Simulation summary

* gas-phase reaction IrBr3 → IrBr2 + Br: CCSD(T)//PBE0-D3(BJ) (remark: not checked against measurements; a ground state's spin is unsure; spin-orbit coupling is treated only roughly; the program warned about an electronic state) DH_298 (bond dissociation enthalpy) 196.1 kJ mol⁻¹